Relaxed structures from a DFT study of a neutral Te atom on Si's site in H-covered Si(001)-2×1, strained by −1.5% in its plane

They can include metastable forms and reference structures, such as a clean host or a free molecule. Learned potentials proposed many of the starting structures, and made any amorphous part.

A slab (H48Si223Te), relaxed in r2SCAN+rVV10 with the first 64 atoms held:
272
Lattice="15.1441 0 0 0 15.1441 0 0 0 32.5" pbc="T T F"
H 1.122 1.893 6
H 2.664 1.893 6
H 4.908 1.893 6
H 6.45 1.893 6
H 8.694 1.893 6
H 10.236 1.893 6
H 12.48 1.893 6
H 14.022 1.893 6
H 1.122 5.679 6
H 2.664 5.679 6
H 4.908 5.679 6
H 6.45 5.679 6
H 8.694 5.679 6
H 10.236 5.679 6
H 12.48 5.679 6
H 14.022 5.679 6
H 1.122 9.465 6
H 2.664 9.465 6
H 4.908 9.465 6
H 6.45 9.465 6
H 8.694 9.465 6
H 10.236 9.465 6
H 12.48 9.465 6
H 14.022 9.465 6
H 1.122 13.251 6
H 2.664 13.251 6
H 4.908 13.251 6
H 6.45 13.251 6
H 8.694 13.251 6
H 10.236 13.251 6
H 12.48 13.251 6
H 14.022 13.251 6
Si 0 1.893 6.98
Si 3.786 1.893 6.98
Si 7.572 1.893 6.98
Si 11.358 1.893 6.98
Si 0 5.679 6.98
Si 3.786 5.679 6.98
Si 7.572 5.679 6.98
Si 11.358 5.679 6.98
Si 0 9.465 6.98
Si 3.786 9.465 6.98
Si 7.572 9.465 6.98
Si 11.358 9.465 6.98
Si 0 13.251 6.98
Si 3.786 13.251 6.98
Si 7.572 13.251 6.98
Si 11.358 13.251 6.98
Si 0 0 8.354
Si 3.786 0 8.354
Si 7.572 0 8.354
Si 11.358 0 8.354
Si 0 3.786 8.354
Si 3.786 3.786 8.354
Si 7.572 3.786 8.354
Si 11.358 3.786 8.354
Si 0 7.572 8.354
Si 3.786 7.572 8.354
Si 7.572 7.572 8.354
Si 11.358 7.572 8.354
Si 0 11.358 8.354
Si 3.786 11.358 8.354
Si 7.572 11.358 8.354
Si 11.358 11.358 8.354
Si 1.893 0 9.723
Si 5.679 0 9.729
Si 9.465 0 9.723
Si 13.251 0 9.729
Si 1.893 3.786 9.723
Si 5.679 3.786 9.729
Si 9.465 3.786 9.723
Si 13.251 3.786 9.729
Si 1.893 7.572 9.723
Si 5.679 7.572 9.729
Si 9.465 7.572 9.723
Si 13.251 7.572 9.729
Si 1.893 11.358 9.723
Si 5.679 11.358 9.729
Si 9.465 11.358 9.723
Si 13.251 11.358 9.73
Si 1.893 1.893 11.093
Si 5.679 1.893 11.105
Si 9.465 1.893 11.093
Si 13.25 1.894 11.104
Si 1.893 5.679 11.094
Si 5.679 5.679 11.105
Si 9.465 5.679 11.093
Si 13.251 5.679 11.105
Si 1.893 9.465 11.093
Si 5.679 9.465 11.105
Si 9.465 9.465 11.093
Si 13.251 9.465 11.105
Si 1.893 13.251 11.095
Si 5.679 13.251 11.106
Si 9.465 13.251 11.094
Si 13.251 13.252 11.106
Si 0.006 1.894 12.472
Si 3.779 1.893 12.473
Si 7.579 1.893 12.473
Si 11.351 1.893 12.473
Si 0.007 5.679 12.473
Si 3.779 5.679 12.473
Si 7.579 5.679 12.473
Si 11.351 5.679 12.473
Si 0.007 9.464 12.472
Si 3.779 9.465 12.473
Si 7.579 9.464 12.473
Si 11.351 9.465 12.473
Si 0.007 13.252 12.475
Si 3.78 13.251 12.475
Si 7.579 13.251 12.474
Si 11.351 13.251 12.474
Si 0.011 0.004 13.847
Si 3.777 0.001 13.848
Si 7.584 0.001 13.848
Si 11.346 0.001 13.848
Si 0.011 3.786 13.848
Si 3.775 3.786 13.848
Si 7.583 3.786 13.848
Si 11.347 3.786 13.848
Si 0.011 7.571 13.847
Si 3.775 7.572 13.848
Si 7.583 7.571 13.848
Si 11.347 7.571 13.848
Si 0.01 11.356 13.846
Si 3.775 11.357 13.848
Si 7.583 11.357 13.847
Si 11.346 11.357 13.848
Si 1.893 0.005 15.242
Si 5.681 0.002 15.201
Si 9.465 0.001 15.245
Si 13.251 0.001 15.199
Si 1.893 3.787 15.245
Si 5.679 3.786 15.2
Si 9.465 3.786 15.245
Si 13.251 3.785 15.199
Si 1.893 7.572 15.244
Si 5.679 7.572 15.2
Si 9.465 7.571 15.245
Si 13.251 7.57 15.199
Si 1.892 11.357 15.243
Si 5.68 11.357 15.2
Si 9.464 11.357 15.245
Si 13.251 11.356 15.198
Si 1.898 1.896 16.63
Si 5.682 1.896 16.568
Si 9.465 1.894 16.63
Si 13.252 1.894 16.566
Si 1.894 5.679 16.629
Si 5.679 5.679 16.566
Si 9.465 5.678 16.629
Si 13.251 5.678 16.565
Si 1.892 9.464 16.628
Si 5.679 9.464 16.566
Si 9.463 9.463 16.629
Si 13.249 9.462 16.565
Si 13.25 13.25 16.561
Si 1.889 13.254 16.619
Si 5.68 13.251 16.563
Si 9.464 13.251 16.626
Si 3.824 1.9 17.977
Si 7.542 1.896 17.977
Si 11.391 1.891 17.973
Si 15.114 1.889 17.969
Si 3.82 5.683 17.973
Si 7.54 5.679 17.973
Si 11.391 5.677 17.972
Si 15.111 5.677 17.97
Si 3.817 9.468 17.97
Si 7.539 9.464 17.974
Si 11.389 9.462 17.971
Si 15.11 9.462 17.971
Si 7.54 13.249 17.97
Si 11.39 13.246 17.966
Si 15.11 13.249 17.965
Si 3.812 13.257 17.958
Si 3.833 0.001 19.34
Si 11.408 3.785 19.348
Si 15.106 3.782 19.342
Si 3.834 7.576 19.347
Si 7.523 7.568 19.349
Si 11.401 7.568 19.347
Si 15.095 7.568 19.347
Si 3.825 11.369 19.332
Si 7.521 11.358 19.346
Si 11.397 11.355 19.343
Si 15.093 11.357 19.341
Si 7.525 15.142 19.345
Si 11.408 15.137 19.341
Si 15.098 15.139 19.343
Si 3.845 3.796 19.355
Si 7.531 3.791 19.355
Si 1.894 -0.001 20.621
Si 1.9 3.787 20.627
Si 9.471 3.781 20.638
Si 1.893 7.574 20.625
Si 9.463 7.576 20.632
Si 9.461 11.338 20.628
Si 1.889 11.361 20.618
Si 9.469 15.133 20.619
Si 5.676 0.002 20.805
Si 5.693 3.8 20.831
Si 13.26 3.77 20.805
Si 5.678 7.597 20.816
Si 13.246 7.565 20.812
Si 5.663 11.369 20.795
Si 13.246 11.357 20.804
Si 13.253 15.132 20.808
Si 1.899 1.892 21.963
Si 9.476 1.877 21.964
Si 1.9 5.682 21.966
Si 9.485 5.685 21.979
Si 1.887 9.469 21.96
Si 9.411 9.453 21.986
Si 9.458 13.238 21.959
Si 1.891 13.251 21.962
Si 5.682 1.891 22.217
Si 13.258 1.878 22.215
Si 5.675 5.714 22.239
Si 13.268 5.662 22.209
Si 5.688 9.494 22.211
Si 13.245 9.463 22.212
Si 13.246 13.242 22.222
Si 5.677 13.254 22.212
Si 0.108 1.889 23.469
Si 3.688 1.891 23.472
Si 7.681 1.862 23.458
Si 11.268 1.869 23.471
Si 7.69 5.572 23.474
Si 11.28 5.62 23.476
Si 0.112 5.677 23.474
Si 3.679 5.685 23.489
Si 7.642 9.4 23.497
Si 0.096 9.469 23.467
Si 3.684 9.472 23.455
Si 11.237 9.491 23.452
Si 7.67 13.232 23.467
Si 11.245 13.234 23.469
Si 0.101 13.25 23.469
Si 3.682 13.251 23.466
Si 10.674 3.74 24.744
Si 0.697 3.781 24.715
Si 3.096 3.781 24.719
Si 0.689 7.578 24.712
Si 3.089 7.589 24.713
Si 10.872 7.56 24.702
Si 8.227 11.323 24.685
Si 0.692 11.359 24.712
Si 3.091 11.357 24.707
Si 10.626 11.355 24.721
Si 0.695 15.141 24.713
Si 3.094 15.141 24.713
Si 8.262 15.12 24.705
Si 10.66 15.124 24.712
Si 8.289 3.707 24.754
Te 8.335 7.311 25.29
H 9.059 5.777 26.044
H 0.134 0.001 26.096
H 7.673 3.668 26.11
H 11.253 3.747 26.118
H 0.135 3.782 26.098
H 3.654 3.779 26.103
H 0.126 7.576 26.094
H 3.646 7.593 26.098
H 11.444 7.556 26.079
H 11.195 11.345 26.101
H 0.13 11.358 26.096
H 3.651 11.354 26.091
H 7.688 11.355 26.079
H 3.654 15.14 26.096
H 7.7 15.139 26.088
H 11.221 15.125 26.095

A slab (H48Si223Te), relaxed in r2SCAN+rVV10 with the first 64 atoms held:
272
Lattice="15.1441 0 0 0 15.1441 0 0 0 32.5" pbc="T T F"
H 1.122 1.893 6
H 2.664 1.893 6
H 4.908 1.893 6
H 6.45 1.893 6
H 8.694 1.893 6
H 10.236 1.893 6
H 12.48 1.893 6
H 14.022 1.893 6
H 1.122 5.679 6
H 2.664 5.679 6
H 4.908 5.679 6
H 6.45 5.679 6
H 8.694 5.679 6
H 10.236 5.679 6
H 12.48 5.679 6
H 14.022 5.679 6
H 1.122 9.465 6
H 2.664 9.465 6
H 4.908 9.465 6
H 6.45 9.465 6
H 8.694 9.465 6
H 10.236 9.465 6
H 12.48 9.465 6
H 14.022 9.465 6
H 1.122 13.251 6
H 2.664 13.251 6
H 4.908 13.251 6
H 6.45 13.251 6
H 8.694 13.251 6
H 10.236 13.251 6
H 12.48 13.251 6
H 14.022 13.251 6
Si 0 1.893 6.98
Si 3.786 1.893 6.98
Si 7.572 1.893 6.98
Si 11.358 1.893 6.98
Si 0 5.679 6.98
Si 3.786 5.679 6.98
Si 7.572 5.679 6.98
Si 11.358 5.679 6.98
Si 0 9.465 6.98
Si 3.786 9.465 6.98
Si 7.572 9.465 6.98
Si 11.358 9.465 6.98
Si 0 13.251 6.98
Si 3.786 13.251 6.98
Si 7.572 13.251 6.98
Si 11.358 13.251 6.98
Si 0 0 8.354
Si 3.786 0 8.354
Si 7.572 0 8.354
Si 11.358 0 8.354
Si 0 3.786 8.354
Si 3.786 3.786 8.354
Si 7.572 3.786 8.354
Si 11.358 3.786 8.354
Si 0 7.572 8.354
Si 3.786 7.572 8.354
Si 7.572 7.572 8.354
Si 11.358 7.572 8.354
Si 0 11.358 8.354
Si 3.786 11.358 8.354
Si 7.572 11.358 8.354
Si 11.358 11.358 8.354
Si 1.893 -0.001 9.725
Si 5.68 0 9.729
Si 9.465 0 9.723
Si 13.25 0.002 9.727
Si 1.893 3.786 9.724
Si 5.68 3.786 9.729
Si 9.465 3.786 9.723
Si 13.251 3.786 9.729
Si 1.893 7.572 9.724
Si 5.68 7.572 9.729
Si 9.465 7.572 9.723
Si 13.251 7.572 9.729
Si 1.893 11.358 9.725
Si 5.68 11.358 9.729
Si 9.465 11.358 9.723
Si 13.25 11.357 9.728
Si 1.893 1.893 11.096
Si 5.681 1.893 11.104
Si 9.466 1.893 11.094
Si 13.252 1.893 11.105
Si 1.893 5.679 11.096
Si 5.68 5.679 11.105
Si 9.465 5.679 11.094
Si 13.25 5.679 11.104
Si 1.893 9.465 11.096
Si 5.681 9.464 11.104
Si 9.466 9.465 11.094
Si 13.251 9.465 11.105
Si 1.891 13.251 11.097
Si 5.68 13.251 11.104
Si 9.465 13.251 11.093
Si 13.246 13.252 11.099
Si 0.006 1.893 12.476
Si 3.783 1.893 12.473
Si 7.58 1.893 12.474
Si 11.352 1.893 12.474
Si 0.004 5.679 12.474
Si 3.781 5.679 12.473
Si 7.58 5.679 12.473
Si 11.351 5.679 12.474
Si 0.005 9.465 12.475
Si 3.783 9.465 12.473
Si 7.58 9.465 12.474
Si 11.352 9.465 12.474
Si 3.783 13.251 12.473
Si 7.58 13.251 12.473
Si 11.351 13.251 12.472
Si 15.14 13.251 12.468
Si 3.782 0 13.847
Si 7.586 0 13.847
Si 11.347 0 13.847
Si 3.779 3.786 13.847
Si 7.584 3.787 13.849
Si 11.347 3.786 13.848
Si 0.008 7.571 13.85
Si 3.778 7.572 13.847
Si 7.584 7.571 13.849
Si 11.347 7.572 13.848
Si 0.003 11.362 13.844
Si 3.782 11.358 13.847
Si 7.585 11.358 13.848
Si 11.347 11.359 13.847
Si 0.003 15.141 13.845
Si 0.008 3.788 13.851
Si 5.686 0 15.204
Si 9.467 -0.001 15.245
Si 13.246 0.004 15.205
Si 1.895 3.786 15.239
Si 5.682 3.786 15.202
Si 9.467 3.786 15.245
Si 13.247 3.788 15.206
Si 1.894 7.572 15.239
Si 5.682 7.572 15.202
Si 9.466 7.572 15.245
Si 13.247 7.57 15.205
Si 1.891 11.367 15.227
Si 5.686 11.358 15.205
Si 9.467 11.359 15.245
Si 13.246 11.353 15.205
Si 1.891 15.136 15.227
Si 1.882 1.881 16.602
Si 5.684 1.894 16.57
Si 9.466 1.893 16.628
Si 13.237 1.898 16.576
Si 1.899 5.679 16.622
Si 5.68 5.679 16.568
Si 9.467 5.679 16.63
Si 13.244 5.679 16.576
Si 1.882 9.478 16.601
Si 5.683 9.464 16.57
Si 9.466 9.466 16.628
Si 13.238 9.459 16.576
Si 1.915 13.251 16.619
Si 5.694 13.251 16.573
Si 9.471 13.251 16.63
Si 13.258 13.251 16.564
Si 3.801 1.875 17.942
Si 3.8 9.486 17.941
Si 7.549 1.894 17.979
Si 11.376 1.906 17.993
Si 15.112 1.889 17.959
Si 3.82 5.68 17.973
Si 7.544 5.678 17.974
Si 11.381 5.679 17.989
Si 15.116 5.679 17.965
Si 7.549 9.464 17.979
Si 11.376 9.452 17.993
Si 15.112 9.467 17.959
Si 3.837 13.252 17.979
Si 7.553 13.251 17.986
Si 11.397 13.251 17.97
Si 15.133 13.25 17.951
Si 3.856 0.006 19.35
Si 11.417 0 19.347
Si 3.808 3.757 19.312
Si 7.529 3.791 19.35
Si 15.09 3.781 19.332
Si 3.807 7.603 19.311
Si 7.529 7.566 19.349
Si 15.09 7.575 19.333
Si 3.857 11.354 19.349
Si 11.418 11.359 19.347
Si 15.124 11.363 19.326
Si 15.123 15.137 19.326
Si 7.544 0.005 19.36
Si 11.374 3.801 19.385
Si 11.374 7.558 19.386
Si 7.544 11.353 19.359
Si 1.912 -0.001 20.619
Si 9.487 0.002 20.64
Si 1.883 3.779 20.612
Si 1.883 7.579 20.613
Si 1.914 11.359 20.619
Si 9.487 11.355 20.639
Si 9.43 3.802 20.698
Si 5.649 7.614 20.75
Si 9.429 7.555 20.699
Si 5.702 0.013 20.83
Si 5.65 3.747 20.751
Si 13.251 3.784 20.805
Si 13.25 7.574 20.805
Si 5.703 11.348 20.829
Si 13.283 11.371 20.785
Si 13.283 15.131 20.785
Si 1.842 5.678 21.939
Si 1.918 1.891 21.958
Si 9.508 1.889 21.999
Si 5.504 5.682 22
Si 1.92 9.467 21.958
Si 9.505 9.469 21.998
Si 1.916 13.251 21.961
Si 9.489 13.25 21.977
Si 9.452 5.678 22.104
Si 5.716 1.915 22.244
Si 13.3 1.873 22.184
Si 13.229 5.679 22.207
Si 5.714 9.445 22.244
Si 13.3 9.485 22.184
Si 5.701 13.252 22.225
Si 13.281 13.251 22.206
Si 3.638 5.679 23.41
Si 0.13 1.888 23.462
Si 3.704 1.897 23.473
Si 7.733 1.876 23.513
Si 11.337 1.863 23.461
Si 0.072 5.679 23.467
Si 0.131 9.471 23.46
Si 3.704 9.462 23.475
Si 7.73 9.482 23.512
Si 11.335 9.493 23.459
Si 11.294 13.249 23.467
Si 0.127 13.251 23.466
Si 3.703 13.251 23.473
Si 7.697 13.251 23.479
Si 11.292 5.678 23.555
Te 7.464 5.675 23.945
Si 0.713 -0.001 24.711
Si 3.112 0.002 24.714
Si 0.693 3.789 24.702
Si 3.094 3.8 24.689
Si 0.693 7.57 24.701
Si 3.094 7.558 24.688
Si 0.713 11.359 24.711
Si 3.112 11.357 24.715
Si 8.31 11.378 24.728
Si 10.708 11.364 24.718
Si 8.314 15.123 24.728
Si 10.712 15.135 24.717
Si 10.878 3.718 24.781
Si 10.875 7.638 24.779
Si 8.562 3.489 24.972
Si 8.559 7.865 24.966
H 0.15 0.002 26.094
H 3.671 0.002 26.098
H 11.529 3.715 26.124
H 0.139 3.779 26.088
H 3.664 3.836 26.068
H 3.664 7.518 26.068
H 0.139 7.581 26.088
H 11.522 7.643 26.123
H 0.149 11.357 26.093
H 3.67 11.358 26.099
H 7.756 11.373 26.114
H 11.275 11.361 26.099
H 7.761 15.129 26.114
H 11.278 15.137 26.098
H 7.993 3.478 26.349
H 7.988 7.871 26.342

A slab (H48Si223Te), relaxed in r2SCAN+rVV10 with the first 64 atoms held:
272
Lattice="15.1441 0 0 0 15.1441 0 0 0 32.5" pbc="T T F"
H 1.122 1.893 6
H 2.664 1.893 6
H 4.908 1.893 6
H 6.45 1.893 6
H 8.694 1.893 6
H 10.236 1.893 6
H 12.48 1.893 6
H 14.022 1.893 6
H 1.122 5.679 6
H 2.664 5.679 6
H 4.908 5.679 6
H 6.45 5.679 6
H 8.694 5.679 6
H 10.236 5.679 6
H 12.48 5.679 6
H 14.022 5.679 6
H 1.122 9.465 6
H 2.664 9.465 6
H 4.908 9.465 6
H 6.45 9.465 6
H 8.694 9.465 6
H 10.236 9.465 6
H 12.48 9.465 6
H 14.022 9.465 6
H 1.122 13.251 6
H 2.664 13.251 6
H 4.908 13.251 6
H 6.45 13.251 6
H 8.694 13.251 6
H 10.236 13.251 6
H 12.48 13.251 6
H 14.022 13.251 6
Si 0 1.893 6.98
Si 3.786 1.893 6.98
Si 7.572 1.893 6.98
Si 11.358 1.893 6.98
Si 0 5.679 6.98
Si 3.786 5.679 6.98
Si 7.572 5.679 6.98
Si 11.358 5.679 6.98
Si 0 9.465 6.98
Si 3.786 9.465 6.98
Si 7.572 9.465 6.98
Si 11.358 9.465 6.98
Si 0 13.251 6.98
Si 3.786 13.251 6.98
Si 7.572 13.251 6.98
Si 11.358 13.251 6.98
Si 0 0 8.354
Si 3.786 0 8.354
Si 7.572 0 8.354
Si 11.358 0 8.354
Si 0 3.786 8.354
Si 3.786 3.786 8.354
Si 7.572 3.786 8.354
Si 11.358 3.786 8.354
Si 0 7.572 8.354
Si 3.786 7.572 8.354
Si 7.572 7.572 8.354
Si 11.358 7.572 8.354
Si 0 11.358 8.354
Si 3.786 11.358 8.354
Si 7.572 11.358 8.354
Si 11.358 11.358 8.354
Si 1.893 -0.001 9.724
Si 5.679 0 9.728
Si 9.465 0 9.724
Si 13.251 0.003 9.725
Si 1.893 3.785 9.724
Si 5.679 3.786 9.729
Si 9.465 3.785 9.724
Si 13.251 3.786 9.728
Si 1.893 7.572 9.724
Si 5.679 7.572 9.729
Si 9.465 7.572 9.724
Si 13.251 7.573 9.728
Si 1.893 11.358 9.724
Si 5.679 11.358 9.729
Si 9.465 11.358 9.724
Si 13.251 11.357 9.726
Si 1.893 1.892 11.096
Si 5.68 1.893 11.105
Si 9.466 1.893 11.096
Si 13.251 1.892 11.104
Si 1.892 5.679 11.095
Si 5.68 5.679 11.105
Si 9.466 5.678 11.095
Si 13.251 5.679 11.102
Si 1.893 9.465 11.096
Si 5.68 9.464 11.105
Si 9.466 9.465 11.096
Si 13.251 9.466 11.103
Si 1.893 13.251 11.097
Si 5.68 13.251 11.104
Si 9.465 13.251 11.096
Si 13.25 13.253 11.093
Si 0.005 1.892 12.474
Si 3.782 1.892 12.475
Si 7.578 1.893 12.475
Si 11.354 1.891 12.474
Si 0.004 5.679 12.473
Si 3.78 5.678 12.474
Si 7.579 5.679 12.474
Si 11.354 5.678 12.473
Si 0.004 9.467 12.474
Si 3.782 9.464 12.474
Si 7.578 9.465 12.475
Si 11.353 9.465 12.475
Si 3.783 13.25 12.475
Si 7.577 13.252 12.475
Si 11.358 13.251 12.467
Si 15.142 13.253 12.466
Si 0.007 3.786 13.848
Si 3.778 3.786 13.848
Si 7.584 3.787 13.849
Si 11.351 3.785 13.848
Si 0.007 7.573 13.847
Si 3.777 7.571 13.848
Si 7.583 7.571 13.848
Si 11.35 7.57 13.848
Si 0.002 11.365 13.842
Si 3.78 11.356 13.849
Si 7.581 11.359 13.849
Si 11.354 11.362 13.845
Si 0.004 15.141 13.846
Si 11.353 15.14 13.846
Si 3.78 -0.001 13.85
Si 7.581 0.001 13.85
Si 5.681 0 15.211
Si 13.25 0.001 15.208
Si 1.891 3.785 15.237
Si 5.681 3.786 15.204
Si 9.468 3.784 15.24
Si 13.252 3.786 15.207
Si 1.89 7.575 15.236
Si 5.68 7.571 15.203
Si 9.468 7.571 15.239
Si 13.251 7.569 15.206
Si 1.887 11.369 15.226
Si 5.681 11.356 15.21
Si 9.471 11.365 15.234
Si 13.25 11.354 15.208
Si 1.89 15.136 15.233
Si 9.47 15.137 15.236
Si 1.884 1.885 16.608
Si 5.683 1.897 16.576
Si 9.476 1.885 16.614
Si 13.249 1.896 16.578
Si 1.889 5.68 16.616
Si 5.681 5.678 16.572
Si 9.469 5.676 16.623
Si 13.25 5.677 16.575
Si 1.88 9.479 16.6
Si 5.682 9.46 16.576
Si 9.477 9.472 16.609
Si 13.249 9.458 16.578
Si 5.683 13.25 16.58
Si 13.253 13.249 16.571
Si 1.903 13.251 16.624
Si 9.463 13.25 16.627
Si 3.796 9.486 17.949
Si 3.804 1.882 17.959
Si 7.558 1.878 17.966
Si 11.385 1.897 17.982
Si 15.119 1.892 17.973
Si 3.809 5.682 17.965
Si 7.549 5.675 17.974
Si 11.385 5.677 17.981
Si 15.119 5.676 17.974
Si 7.561 9.473 17.962
Si 11.383 9.457 17.981
Si 15.118 9.46 17.972
Si 7.545 13.247 17.988
Si 11.385 13.25 17.971
Si 15.124 13.246 17.965
Si 3.821 13.254 17.987
Si 3.79 3.779 19.32
Si 7.572 3.774 19.33
Si 3.781 7.593 19.304
Si 7.572 7.58 19.324
Si 11.4 11.357 19.345
Si 15.109 11.355 19.341
Si 11.403 15.142 19.346
Si 15.111 15.137 19.34
Si 3.841 0.008 19.361
Si 7.534 0.001 19.363
Si 11.394 3.791 19.364
Si 15.103 3.785 19.353
Si 11.392 7.562 19.365
Si 15.102 7.566 19.353
Si 7.53 11.347 19.36
Si 3.837 11.353 19.358
Si 5.665 7.837 20.615
Si 9.469 11.35 20.64
Si 1.896 11.355 20.634
Si 1.899 15.141 20.634
Si 9.473 15.142 20.643
Si 5.674 3.548 20.651
Si 1.889 3.782 20.654
Si 9.467 3.792 20.677
Si 1.891 7.569 20.651
Si 9.464 7.553 20.678
Si 5.689 0.003 20.831
Si 13.255 3.782 20.812
Si 13.252 7.568 20.811
Si 5.683 11.354 20.827
Si 13.258 11.363 20.791
Si 13.26 15.129 20.79
Si 1.897 1.885 21.986
Si 9.479 1.885 21.998
Si 1.877 5.676 21.999
Si 1.897 9.466 21.986
Si 9.474 9.461 21.995
Si 1.898 13.248 21.975
Si 9.471 13.245 21.978
Si 9.479 5.671 22.054
Si 13.262 1.87 22.192
Si 13.255 5.675 22.22
Si 13.259 9.477 22.194
Si 5.686 13.25 22.235
Si 13.257 13.246 22.208
Si 5.695 1.87 22.28
Te 5.708 5.689 22.315
Si 5.687 9.487 22.269
Si 0.089 1.873 23.47
Si 3.677 1.882 23.509
Si 7.707 1.889 23.529
Si 11.297 1.864 23.473
Si 0.086 5.676 23.498
Si 11.294 5.671 23.522
Si 0.088 9.479 23.47
Si 3.677 9.462 23.508
Si 7.697 9.452 23.52
Si 11.289 9.476 23.472
Si 0.101 13.248 23.471
Si 3.686 13.245 23.483
Si 7.685 13.244 23.487
Si 11.27 13.242 23.472
Si 3.476 5.67 23.691
Si 7.913 5.658 23.79
Si 0.626 3.757 24.74
Si 0.628 7.593 24.739
Si 0.684 11.363 24.723
Si 3.082 11.364 24.734
Si 8.288 11.361 24.736
Si 10.686 11.358 24.726
Si 0.683 15.133 24.724
Si 3.081 15.125 24.735
Si 8.296 15.121 24.74
Si 10.694 15.126 24.726
Si 3.018 3.705 24.824
Si 10.784 3.74 24.759
Si 3.02 7.637 24.822
Si 10.767 7.6 24.756
Si 8.399 3.683 24.878
Si 8.381 7.65 24.865
H 11.401 3.728 26.119
H 0.036 3.759 26.111
H 0.039 7.595 26.111
H 11.373 7.614 26.12
H 0.118 11.361 26.104
H 3.637 11.364 26.12
H 7.736 11.364 26.124
H 11.252 11.356 26.107
H 0.116 15.138 26.105
H 3.637 15.128 26.12
H 7.745 15.121 26.128
H 11.262 15.125 26.107
H 3.567 3.704 26.211
H 3.568 7.641 26.209
H 7.868 3.639 26.271
H 7.853 7.697 26.258
